amorphous In-Ga-Zn oxide (In:Ga:Zn = 10:1:1), In atom (with a share of the trapped electrons; neighbours O at 2.09, 2.12, 2.12 and 2.20 Å; nearest metal Ga at 2.81 Å; 2.05 Å from the defect) at an O vacancy with one H 2.5 Å away (charge -1; as H on metal; the missing O was bonded to 3 In and 1 Ga; the metals nearest to the vacant site are Ga at 1.6 Å, In at 2.1 Å, In at 2.2 Å, In at 2.4 Å and In at 3.6 Å)
functional: DFT-r2SCAN
remark: not checked against measurements; a learned potential made the glass; the structure isn't a minimum in HSE06; metals trap two of the electrons, and in HSE06 such forms are almost never as stable as charge +1; without the cell's charged background, about 0.2 eV higher per unit of positive charge; with the core hole its sign may differ
initial-state In 1s binding-energy shift (relative to its element's mean in the defect-free film): 0.20 eV
initial-state In 1s binding-energy shift (relative to the same atom without the defect): -0.03 eV

amorphous In-Zn-O with In:Zn = 2:1, In atom (bonded to 5 O; to 6 O without the defect; 3.89 Å from the defect) at interstitial H (charge +1; as a hydroxyl; nearest metals Zn at 2.5 Å, In at 2.6 Å, In at 2.6 Å, Zn at 2.7 Å and In at 2.8 Å)
functional: DFT-r2SCAN
remark: not checked against measurements; a learned potential made the glass; without the cell's charged background, about 0.2 eV higher per unit of positive charge; with the core hole its sign may differ
initial-state In 1s binding-energy shift (relative to its element's mean in the defect-free film): 0.12 eV
initial-state In 1s binding-energy shift (relative to the same atom without the defect): 0.21 eV

amorphous In-Ga oxide (In:Ga = 2:1), In atom (bonded to 6 O; 3.26 Å from the defect) at interstitial H (charge +1; as a hydroxyl; nearest metals In at 2.5 Å, In at 2.7 Å, In at 2.7 Å, In at 2.8 Å and In at 2.9 Å)
functional: DFT-r2SCAN
remark: not checked against measurements; a learned potential made the glass; without the cell's charged background, about 0.2 eV higher per unit of positive charge; with the core hole its sign may differ
initial-state In 1s binding-energy shift (relative to its element's mean in the defect-free film): 0.01 eV
initial-state In 1s binding-energy shift (relative to the same atom without the defect): 0.05 eV

amorphous In-Ga oxide (In:Ga = 3:1), In atom (bonded to 5 O; 3.52 Å from the defect) at an O vacancy (charge +2; the missing O was bonded to 3 In and 1 Ga; nearest metals In at 2.1 Å, Ga at 2.4 Å, In at 2.5 Å, In at 2.7 Å and Ga at 3.3 Å)
functional: DFT-r2SCAN
remark: not checked against measurements; a learned potential made the glass; without the cell's charged background, about 0.2 eV higher per unit of positive charge; with the core hole its sign may differ
initial-state In 1s binding-energy shift (relative to its element's mean in the defect-free film): -0.01 eV
initial-state In 1s binding-energy shift (relative to the same atom without the defect): 0.02 eV

amorphous mixed oxide of indium, gallium and zinc in the atomic proportions 3:1:1, In atom (bonded to 6 O; 3.55 Å from the defect) at interstitial H (charge -1; as H on metal; nearest metals Zn at 1.6 Å, In at 2.0 Å, In at 2.7 Å, Ga at 3.1 Å and In at 3.4 Å)
functional: DFT-r2SCAN
remark: not checked against measurements; a learned potential made the glass; usually not the lowest form at this charge; without the cell's charged background, about 0.2 eV higher per unit of positive charge; with the core hole its sign may differ
initial-state In 1s binding-energy shift (relative to its element's mean in the defect-free film): -0.48 eV
initial-state In 1s binding-energy shift (relative to the same atom without the defect): -0.13 eV

amorphous In-Zn-O with In:Zn = 1:2, In atom (bonded to 6 O; 3.75 Å from the defect) at an O vacancy holding one H (charge +1; as H on metal; the missing O was bonded to 1 In and 3 Zn; nearest metals Zn at 1.7 Å, Zn at 2.0 Å, Zn at 2.3 Å, In at 2.8 Å and In at 3.1 Å)
functional: DFT-r2SCAN
remark: not checked against measurements; a learned potential made the glass; includes a lasting rearrangement of the glass; without the cell's charged background, about 0.2 eV higher per unit of positive charge; with the core hole its sign may differ
initial-state In 1s binding-energy shift (relative to its element's mean in the defect-free film): -0.32 eV
initial-state In 1s binding-energy shift (relative to the same atom without the defect): -0.01 eV